Simulation summary

[r²SCAN] amorphous form of Ga2O3, Ga atom (bonded to 5 O at 1.83 to 2.16 Å), pristine structure from quench run 4 (remark: such values missed their lab check; a learned potential made the glass): quadrupole interaction constant C_Q of the ⁷¹Ga nucleus = -20.7 MHz, EFG tensor asymmetry = 0.83
[PBEsol ΔSCF on r2SCAN+rVV10 geometries] gaseous bis(dimethylamino)silane (SiH2(NMe2)2), C atom (bonded to 3 H and N; one of 4 alike), isolated molecule: vacuum-referenced C 1s core-level binding energy calibrated against one experimental peak = 291.24 eV, EB(C 1s) − EB(C 1s of C bonded to 4 H in gas-phase CH4) = 0.40 eV
[scalar-relativistic PBE0] an isolated pair of neutral Mg and Sb atoms, lowest electronic state found, relative to the separate atoms (remark: not checked against measurements): V(r = 1.2 Å) = 46.52 eV, V(r = 1.3 Å) = 32.22 eV, V(r = 1.4 Å) = 22.79 eV, V(r = 1.5 Å) = 16.31 eV, V(r = 1.6 Å) = 11.50 eV, V(r = 1.8 Å) = 5.386 eV
[ωB97M-V//ωB97X-D3(BJ)] gas-phase dissociation HNO3⁺ (in loosely held pieces) → NO3⁺ (as loosely held pieces) + H, parent molecule: nitric acid (remark: not checked against measurements): D(0 K) = 4.70 eV
[TASK on r2SCAN geometries] GaN:Cd (P6₃mc) with [Cd] = 9.2×10²⁰ cm⁻³ (2.08% of Ga sites), periodic dopants in the neutral charge state, lattice vectors of the r2SCAN-relaxed undoped host, spin-orbit effects omitted (remark: not checked against measurements): band-unfolding weight on the Fermi surface = 64 %, contribution of cadmium orbitals to the band on the Fermi surface (FS) = 6.2 %, projected weight of the undoped band on the atom to be replaced, at the Fermi surface = 0.5 %
[PBE0-D3(BJ)//ωB97X-D3(BJ)] electron-induced dipolar dissociation of gaseous In(NH2)3 into In(NH2)2⁺ and NH2⁻ (remark: not checked against measurements): thermochemical onset at 0 K = 9.01 eV
[r2SCAN+rVV10] one Na atom on free-standing graphene with a V1 defect (single C vacancy) (remark: this method missed its lab check): E_sheet + E_free atom − E_sheet+atom at the most stable site = 2.19 eV, saddle-point energy for permeation relative to the free atom = 3.44 eV, energy change on moving one Na atom from the bulk to its most stable site = -1.06 eV, transition-state energy of through-layer migration, bulk sodium as reference = 4.58 eV, ΔE at the most stable site, relative to an adatom on the defect-free sheet = -1.27 eV, saddle-point energy for permeation through the sheet, relative to an adatom on the pristine sheet = 4.37 eV
[PBEsol on rescaled r2SCAN geometries (VASP)] cubic gallium(III) phosphide (F-43m), Y substituting for Ga at the (111) coherent twin boundary, rotation-type twin, net charge 0, vs. the equivalent bulk site (remark: not checked against measurements): relative defect energy ΔE at a hexagonal (h) site 1.2 Å from the fault mid-plane towards the anion-polar face = -0.058 eV, E_site at d = 2.0 Å from the fault center (cation-face side, cubic layer) = -0.111 eV
[rev-vdW-DF2] AlN(10-10) with all Al on-top sites singly occupied by NH2 and all N on-top sites by H, band of the symmetric N-H stretch of weakly hydrogen-bonded NH2 bonded to Al and Mo (one mode per cell) at the reacting site after the step N-H* + MoO2Cl2 → N-MoO2Cl* + HCl, cell area 0.9 nm² (remark: the product may have lower forms): avg. bond length (stretching bonds) = 1.032 Å
[r²SCAN] C-type yttria, N_O center, q = -1 (remark: such values missed their lab check): initial-state contribution to the O 1s XPS binding-energy shift from the pristine crystal, averaged over 4 atoms 3.0 Å from the defect centre = -0.35 eV, ΔEB(O 1s) w.r.t. perfect bulk (initial-state approx., 1 atom, 3.2 Å from defect center) = -0.36 eV, initial-state contribution to the O 1s XPS binding-energy shift from the pristine crystal, averaged over 4 atoms 3.5 Å from the defect centre = -0.30 eV, initial-state contribution to the O 1s XPS binding-energy shift from the pristine crystal, averaged over 2 atoms 3.7 Å from the defect centre = -0.29 eV
[PBEsol ΔSCF on r2SCAN+rVV10 geometries] pristine Ru(0001), C atom (bonded to 2 H and 2 C; one of 2 alike) of intact adsorbed butanal, 0.99 nm⁻² coverage (remark: its lab check passed, but had no case like this): binding energy Eb of the carbon 1s level with respect to the Fermi energy after calibration to one experimental line = 284.68 eV
[DD-RSH-CAM] ZrO2 (P42/nmc), interstitial Ar (remark: a lower state may be missing; the carriers may be the host's own; this method missed its lab check on levels): zero-phonon line energy E_ZPL for capture of a hole by the defect with charge -1 = 6.03 eV, lattice relaxation energy for hole capture by the -1 charge state = 0.46 eV, average phonon energy for hole capture in charge state -1 = 78 meV, lower limit on the Huang–Rhys factor for hole capture by a center of charge -1 = 5.9, classical barrier for nonradiative hole capture in charge state -1 = 16.83 eV, peak photon energy emitted if hole capture by the -1 charge state is radiative = 5.57 eV
[r2SCAN + SOC] hexagonal Zr5AlSb3 (P6_3/mcm), r²SCAN geometry: average Fermi velocity = 3.34 ×10⁵ m/s
[r²SCAN] interstitial H in amorphous Ga-Zn oxide (Ga:Zn = 2:1), charge +1, as a hydroxyl whose O is bonded to Ga at 1.84 Å, Ga at 1.93 Å, with the next O 1.6 Å from H (remark: a learned potential made the glass; this method's wavenumbers just missed their lab check): O-H stretching vibration wavenumber without anharmonic correction = 2830 cm⁻¹, d_O-H = 1.008 Å, Bader charge of H = 0.63 e
[r2SCAN on HSE06 geometries] bixbyite indium(III) oxide (Ia-3), Y_In center, charge +1, spin 1/2, on the In site with 6 O at a mean 2.19 Å, about C2 symmetry, nucleus: In with 6 O at 2.12 to 2.23 Å, 4.96 Å from the atom with the most spin, mean of 2 alike: e²Qq/h of ¹¹⁵In = -123 MHz, N↑ − N↓ in the atom's Voronoi cell = 0.000 electrons
[r²SCAN] polar orthorhombic (Pca21) HfO2 with Mn on 9.38% of the cation sites and compensating vacancies on 4.69% of the O sites, stress-free, one quasi-random Hf29Mn3O61 cell, single domain, axis 1 the long one and 3 along the polarization as counted from fluorite (remark: not checked against measurements; the polar phase is strongly distorted; uncertain, as one strain is very soft): piezo coefficient d33 = 2.6 pm/V, piezo coefficient d31 = 3.0 pm/V, piezo coefficient d32 = -3.3 pm/V, piezo coefficient d15 = -3.1 pm/V, piezo coefficient d24 = 13.3 pm/V
[rev-vdW-DF2] chd adsorbed on Si-terminated hexagonal MoSi2(10-11), chd: 1,3-cyclohexadiene: zero-point energy change on adsorption (ΔZPE) = 0.04 eV, q_Bader(ads) = -1.10 e, adsorbate-induced work function change, one adsorbate per 1.07 nm² = -0.58 eV, highest harmonic vibrational frequency of the adsorbate = 3064 cm⁻¹
[r2SCAN+rVV10 on r2SCAN geometries] interstitial Cu in amorphous InGaZnO4, averaged over the lowest-energy site in each cell (remark: not checked against measurements; a learned potential made the glass): double donor level (2+/+) above Ev = 1.07 eV
[PBE0-D3(BJ)/SMD//B3LYP-D4 with no outer waters] complexation equilibrium [Mn(H2O)6]²⁺ + HPO4²⁻ ⇌ [Mn(HPO4)(H2O)5] + H2O in water, ligand, in any protonation state: phosphate (remark: the same calculation in ωB97M-V/SMD missed its lab check; the method's mean absolute error on like measurements is 8.8 log units): log10 K_assoc at T = 25 °C = 12.6
[transition-state theory on rev-vdW-DF2//r2SCAN+rVV10] bare Cu(111) surface, bis(ethylcyclopentadienyl)ruthenium adsorbed on a full inhibitor layer of pyrrole (bound by pyrrole → C4H4N* + ½ H2; 4.0 per nm²), less one molecule per cell,, surface cell area 1.48 nm², p = 10 Pa (remark: not checked against measurements; with estimated vibrations): log10 θeq of the intact molecule at 250 °C, neglecting reactions = -6.0
[B2GP-PLYP-D3(BJ)//ωB97X-D3(BJ)] gaseous WF2(OH)⁻, triplet, anion of: difluoro(hydroxo)tungsten (remark: the singlet is spin-contaminated, so the true gap is probably about twice this): triplet-to-singlet electronic energy change = 0.35 eV
[scalar-relativistic Hartree-Fock] isolated neutral Fe–Y diatomic system, lowest state identified, spin-unrestricted SCF (remark: unlike r2SCAN's): net number of unpaired spins at a separation of 0.3 Å = 3, net number of unpaired spins at a separation of 1.8 Å = 3, net number of unpaired spins at a separation of 2 Å = 3
[r2SCAN+rVV10] β-Si3N4(0001) with 6.0 F and 6.0 NH per nm², etch step (*N)SiF3 + *Si-F → *N-*Si + SiF4(g), where the two that stay were already bonded before the step (SiF4 leaving, with a neighbour's F; once the site has reacted with 2 HF), 1.50 nm² cell (remark: the saddle covers only part of the step): change in zero-point energy from initial state to transition state = -0.04 eV
[ωB97M-V//r2SCAN+rVV10] amorphous Si2N2O with 1.7 NH2, 3.4 OH and 3.4 NH per nm², reaction Hf(NMe2)4 → HfC8H24N4(H)* (in which the surface's O-H bond parts, with what it took from the surface in brackets; Hf(NMe2)4 = tetrakis(dimethylamido)hafnium), 1.18 nm² cell (remark: not checked against measurements; its edge-sharing tetrahedra may be unusually reactive; one patch of a glass that a learned potential made; the slab has a lower form): ΔE_rxn (separated reactants → adsorbed products) = -1.89 eV
[r2SCAN+rVV10 + harmonic transition-state theory on rescaled rev-vdW-DF2 geometries and vibrations] inward diffusion of O at the Ir(111) surface, the most weakly bound atom of an adsorbed layer of 10.3 O atoms/nm² (6 per cell), with the others left on the surface, from its most stable site on the surface to that up to 2.15 Å deep (remark: not checked against measurements; the saddle leads to a state with a displaced host atom): decimal logarithm of the rate constant k in reciprocal seconds at 200 °C = -14.3, decimal logarithm of the rate constant k in reciprocal seconds at 300 °C = -9.6, decimal logarithm of the rate constant k in reciprocal seconds at 400 °C = -6.2
[ωB97M-V//PBE0-D3(BJ)] gas-phase reaction TeH(OEt) → Te + EtOH (remark: not checked against measurements; the products need a change of spin): enthalpy of activation at 298 K (one step) = 160.9 kJ mol⁻¹, one-step Gibbs energy of the transition state relative to the reactants at 298 K and 1 bar = 163 kJ mol⁻¹, one-step Gibbs energy of the transition state relative to the reactants at 500 K and 1 bar = 165 kJ mol⁻¹, one-step Gibbs energy of the transition state relative to the reactants at 700 K and 1 bar = 166 kJ mol⁻¹
[PBE0-D3(BJ)//ωB97X-D3(BJ)] gas-phase EI fragmentation CF3CF=CHF + e⁻ → [F]⁺ + CHFCFCF2 + 2e⁻, parent molecule: (Z)-1,2,3,3,3-pentafluoropropene: thermochemical onset at 0 K = 22.23 eV
[r2SCAN ΔSCF on r2SCAN+rVV10 geometries] clean C54 TiSi2(001) surface, O atom (bonded to N, and to Ti of the surface) of intact adsorbed N2O, 0.64 nm⁻² coverage (remark: not checked against measurements; the thin slab distorts; the surface is metastable, as it has a lower form; at best metastable, as a reacted form is lower): ΔBE(O 1s) vs. O bonded to N in N2O(g) (adsorbate-free surface work function Φ added) = -6.97 eV, O 1s XPS shift due to initial-state effects, relative to N-bound O in N2O vapor, after adding the work function of the surface without adsorbate = -2.32 eV, final-state relaxation contribution to the O 1s chemical shift from oxygen bonded to nitrogen in the free N2O molecule, vacuum-referenced by adding the adsorbate-free surface's work function = -4.65 eV
[transition-state theory on r2SCAN+rVV10] phosphosilicate glass (PSG) with P:Si = 1:8 (Si32P4O74 model), one Ne atom (remark: not checked against measurements; the glass is a bond-switching model; uncertain by an order of magnitude or more; a real film may be far more permeable; in some cells the top is approximate, as no saddle converged): log10 P (P in mol m⁻¹ s⁻¹ Pa⁻¹, dilute gas, 25 °C, median of 5 cells) = -18.7, log10 P (P in mol m⁻¹ s⁻¹ Pa⁻¹, dilute gas, 200 °C, median of 5 cells) = -16.9, log10 P (P in mol m⁻¹ s⁻¹ Pa⁻¹, dilute gas, 400 °C, median of 5 cells) = -15.9, log10 P (P in mol m⁻¹ s⁻¹ Pa⁻¹, dilute gas, 900 °C, median of 5 cells) = -14.9
[HISS + transition-state theory with r2SCAN prefactors] O-site vacancy in amorphous quaternary In–Ga–Zn–O, In:Ga:Zn = 3:1:1, 168-atom model no. 1 (remark: a learned potential made the glass; not checked against measurements): log10(D [cm²/s]) (q = +2, T = 100 °C) = -23.7, log10(D [cm²/s]) (q = +2, T = 200 °C) = -18.7, log10(D [cm²/s]) (q = +2, T = 300 °C) = -15.4, log10(D [cm²/s]) (q = +2, T = 400 °C) = -13.1
[rev-vdW-DF2] adsorbed CH3C(CH)CH3 on Rh(111) (remark: this method missed its lab check): formation energy referenced to gas-phase CH4 and H2 = 2.37 eV
[transition-state theory on rev-vdW-DF2//r2SCAN+rVV10] bare WC(0001), ending in W, MoOCl4 adsorbed, 0.88 nm² cell, gas at 10 Pa (remark: not checked against measurements): log10 θeq of the intact molecule at 250 °C, neglecting reactions = 0.0